Computed values

| Compound | Space group | System | Method | Remark | Result |
|---|---|---|---|---|---|
| CaPb2RuO6 | R-3, No. 148 | - | r2SCAN, with independent particles | - | film extinction coefficient at 365 nm 0.68; n (film, λ = 365 nm) 2.12 |
| NbFeGe | P-62m, No. 189 | - | r2SCAN+rVV10 | - | V/N 14.5 Å^3/atom |
| CdAuO2 | P-1, No. 2 | - | hybrid DFT (HSE06) | - | V/N 14.5 Å^3/atom |
| ScGa(BO3)2 | R-3, No. 148 | - | DFT (r2SCAN) | - | aa component of the lattice thermal conductivity tensor at room temperature (BTE with r2SCAN force constants) 15.19 W/m·K; κph(300 K) parallel to b from the Peierls–Boltzmann equation at the r²SCAN level 15.19 W/m·K; c-axis phonon thermal conductivity κph at room temperature (Boltzmann transport equation, r²SCAN meta-GGA) 12.73 W/m·K; cutoff MFP giving half of the total lattice thermal conductivity at room temperature by the BTE with the r2SCAN meta-GGA 40.9 nm; mean κ_lat at room temperature with no phonon–isotope scattering (r2SCAN phonon BTE) 14.58 W/m·K; four-phonon contribution to the total scattering rate of heat-carrying phonons at room temperature (BTE, r2SCAN) 3.0 % |
| ordered GaSe0.75S0.25 | P6_3mc, No. 186 | temperature: 900, carriers: electrons, doping: 19 | DFT (r2SCAN) | - | electron mobility μe at 900 K along the second-highest-mobility axis (AMSET) 27 cm² V⁻¹ s⁻¹; fraction of electron scattering due to polar phonons in the pure crystal at 900 K 85 %; 1/τ_POP (electrons, pure crystal, 900 K) 131.4 per ps; electron mobility at n = 10¹⁹ cm⁻³ and 900 K (AMSET) 18 cm² V⁻¹ s⁻¹; electron conductivity σn at 900 K (10¹⁹ electrons/cm³, AMSET) 29 S/cm; peak n-type thermoelectric power factor S²σ at 900 K along the most favorable axis, from AMSET 43.2 μW/(cm K²) |
| PbGeS3 | P21/c | - | r2SCAN+rVV10 | - | magnetic moment per atom 0.00 μB per atom |
| ErVO4 | I41/a | - | DFT (r2SCAN) | 4f levels left out | calculated energy band gap 3.04 eV |
| Nb5Cu4Si4 | I4/m | (100) surface | DFT (r2SCAN) | - | work function Φ 4.44 eV |
| Hg2Cd2ZnSe5 | C2, No. 5 | (42-3) face | r2SCAN+rVV10 | - | surface energy σ 0.42 J m⁻² |
| Ho2SeS2 | Immm | - | DFT (r2SCAN) | - | lattice thermal conductivity along the most conductive direction at room temperature (BTE, r2SCAN) 7.81 W/m·K |
| NdRh3B2 | P6/mmm, No. 191 | - | DFT (r2SCAN) | - | relative spread of the superconducting gap over the Fermi surface (r2SCAN, with any SOC correction) 90 %; defect-free London length λL calculated with r2SCAN, including the spin-orbit correction if any 52 nm; r2SCAN superconducting coherence length in the clean limit, including any spin-orbit correction 113 nm; electron–phonon coupling constant times mean square phonon energy 428 meV²; logarithmic moment ω_log of the Eliashberg spectral function at the r2SCAN level, after any spin-orbit correction 14.4 meV |
| KPt2 | Fd-3m, No. 227 | - | DFT (r2SCAN) | - | G-modulus 60 GPa; elastic modulus 153 GPa |